{"compound": "antipolar Pbca ZrO2 (001) slab in vacuum (6 cation layers)", "system": "indexed on a 10.1 × 5.3 × 5.1 Å cell, at +1.5% biaxial strain, bare", "method": "r2SCAN+rVV10", "remark": "not checked against measurements", "in-plane stress along the cell's 5.34 Å edge (of the equally strained bulk crystal, positive if tensile) [GPa]": 7.30, "in-plane stress perpendicular to the cell's 5.34 Å edge (of the equally strained bulk crystal, positive if tensile) [GPa]": 6.54, "in-plane shear stress magnitude along the cell's 5.34 Å edge (of the equally strained bulk crystal) [GPa]": 0.02, "surface stress along the cell's 5.34 Å edge (positive if tensile) [N/m]": 0.41, "surface stress perpendicular to the cell's 5.34 Å edge (positive if tensile) [N/m]": -3.13, "magnitude of the shear surface stress along the cell's 5.34 Å edge [N/m]": 0.01}